Calculated properties

| formula | space group | functional | result |
|---|---|---|---|
| BiCeNa2Se4 | No. 10 | r2SCAN+rVV10 | volume 26.9 A^3/atom |
| Gd3O4Br | No. 63 | r²SCAN | largest on-site spin moment (sphere-integrated) 6.84 μ_B; min E(other magnetic orders) − min E(altermagnetic orders) -2.4 meV per magnetic atom |